Simulation summary

The Sn impurity on the (111) surface of cobalt (space group Fm-3m) (Sn adsorbed at a terrace fcc site, one atom every 7.3 Å along the step direction, unreconstructed stepped (332) surface with 11.3 Å wide terraces separated by close-packed, {111}-microfaceted B steps) was studied in r2SCAN+rVV10 on rescaled PBEsol geometries, where its μ(Sn) equals 0.2 μB.
The H_{i}-V_{Sc} complex in cubic scandium oxide (Sc site (6 × O, 2.08–2.16 Å), q = 0) was studied in DFT-r2SCAN (remark: such values missed their lab check), where its initial-state shift in O 1s core-electron binding energy (ΔCEBE) from its perfect-crystal value, for a single atom 1.5 Å from the defect center equals 0.75 eV, its initial-state shift in O 1s core-electron binding energy (ΔCEBE) from its perfect-crystal value, for a single atom 1.9 Å from the defect center equals -0.42 eV, its initial-state O 1s core-level binding energy shift relative to the pristine crystal, averaged over 2 atoms at 2.6 Å from the defect center (lower value of 2 inequivalent site types at that distance) equals -0.66 eV, its O 1s BE(defective) − BE(pristine), initial state only, single atom, higher-valued of 2 kinds of site at 2.6 Å from the defect centre equals -0.56 eV, its initial-state shift in O 1s core-electron binding energy (ΔCEBE) from its perfect-crystal value, for a single atom 3.4 Å from the defect center equals 2.77 eV and its oxygen 1s initial-state core-level shift (CLS) in binding energy with respect to the pristine crystal, for the one atom with the lower value among 2 inequivalent types 3.7 Å from the center of the defect equals -0.04 eV.
Within HSE06 ΔSCF on r2SCAN+rVV10 geometries, an N atom (in C6H16HfN2O; bonded to 2 C and Hf; N-C 1.45 Å, N-Hf 2.05 Å) of the adsorbed product of the step O-Hf(NEtMe)3* + O → O-HfO(NEtMe)2* + NEtMe (earlier: Hf(NEtMe)4 binds at O-H and loses NEtMe as HNEtMe) on α-cristobalite SiO2(101) with 4.9 single silanols per nm² (coverage 0.61 per nm²) (remark: its lab check passed, but had no case like this; the product may have lower forms) is found to have an EB(N 1s) (adsorbate-free surface E_vac = 0, calibrated to one experimental line) of 403.50 eV.
Within DFT-r2SCAN, vacancy-mediated migration of gold in tantalum nitride (space group P-6m2) (on the N sublattice, in a pair with one N vacancy) (remark: this method missed its lab check; may not be converged with the cell's size) is found to have an activation energy of diffusion at a fixed vacancy concentration of 3.23 eV.
The V_{N}-Be_{B} complex in h-boron nitride (at the measured lattice, charge +1, spin 1/2, about Cs symmetry, nucleus: N with 3 B at 1.38 to 1.48 Å, 1.38 Å from the atom with the most spin, mean of 2 alike, the lower in isotropic coupling's size of 2 such) was studied in PBEsol on HSE06 geometries (remark: this charge is never the stable one), where its isotropic hyperfine parameter A_iso of ¹⁴N equals 3.66 MHz, its ¹⁴N dipolar HFCC A_dip (A∥ = A_iso + 2A_dip) equals 1.70 MHz, its CQ(¹⁴N) equals 0.54 MHz and its integrated spin magnetization in the atom's Voronoi volume equals 0.016 electrons.
Within rev-vdW-DF2, AlHF2* → AlF2* + H* on Pt(111) (remark: the saddle is mainly another motion than the bond's breaking) is found to have a length of the breaking Al-H bond in the transition state of 1.60 Å, a modulus of the imaginary harmonic frequency of the transition structure on a rigid slab of 121 cm-1, a Bader charge on the adsorbate in the transition state (net) of 0.08 e and a zero-point vibrational energy correction to the forward reaction barrier of -0.01 eV.
An O atom (bonded to 3 In at 2.12 to 2.23 Å) in amorphous-phase In2O3 (undefected host, quenched structure no. 7) was studied in r2SCAN with semicore states (remark: such values missed their lab check; a learned potential made the glass), where its nuclear quadrupole coupling constant C_Q of ¹⁷O equals 2.79 MHz.
Within DD-RSH-CAM, Re on Ga's site in α-Ga2O3 (space group R-3c) is found to have a zero-phonon transition energy for electron capture by the q = +2 defect of 3.11 eV, a relaxation energy for electron capture in charge state +2 of 1.14 eV, an average phonon energy for electron capture in charge state +2 of 86 meV, a lower-bound estimate of the Huang–Rhys parameter S for electron trapping in charge state +2 of 13.3, a classical barrier for electron capture by multiphonon emission at a center of charge +2 of 0.86 eV and a photoluminescence peak energy for radiative recombination of a conduction-band electron with the defect in charge state +2 of 1.97 eV.